Simulation summary

| Crystal | Symmetry | Case | Theory | Remark | Result |
|---|---|---|---|---|---|
| MgBeSe₂ | I4̄2d | vacancy on the beryllium sublattice (V_Be) | HSE06 | - | charge-state transition level (−1/−2) referenced to the VBM 1.42 eV; charge-state transition level (−1/−2) under the CBM 2.23 eV |
| Sc2S3 | R-3 | (10-11) surface, ending in half a plane of Sc over S and S, from the bulk band edges | HSE06 | - | valence band maximum below the vacuum level 6.17 eV |
| ZnMnSi2O6 | C2/c | (110) surface, ending in O over Mn, from the bulk band edges | HSE06 | - | valence band maximum below the vacuum level 7.09 eV |
| Li2ZnSiO4 | P21/c | (021) surface, ending in 2 Li over 2 O, from the bulk band edges | HSE06 | - | electron affinity 1.47 eV |
| ε1-tricopper germanide | Pmmn | dilute limit of As doping | r²SCAN | it replaces Ge; with a chemical potential of 0.0 eV for the replaced atom | enthalpy of solution from the pure element 0.18 eV |
| Heusler Ru₂MnGa(111) surface | Fm3̄m | outermost layer half a layer of Ru, subsurface Ga and, on the other side, outermost layer half a layer of Ru, subsurface Mn | r²SCAN | - | average surface energy 2.79 J m⁻²; half the trace of the mean surface stress tensor (tensile positive) 1.6 N/m |
| half-Heusler DyPtSb | - | oxygen atom occupying an antimony lattice site (O_Sb), in the growth that favours it most | r2SCAN with HSE06 band edges | - | E_form (E_F at midgap) 4.05 eV |
| Bi₂WO₄(TeO₃)₂ | C2/c | vacancy on the bismuth sublattice (V_Bi) | r2SCAN+rVV10 with HSE06 band edges | further charges may be stable | ZPL (e⁻ capture at q = +1) 2.76 eV; relaxation energy for electron capture in charge state +1 1.69 eV; average phonon energy for electron capture in charge state +1 41 meV; classical barrier for electron capture by multiphonon emission at a center of charge +1 0.17 eV; emission maximum assuming radiative electron capture by a center of charge +1 1.06 eV; emission FWHM at room temperature for electron capture in charge state +1 0.76 eV |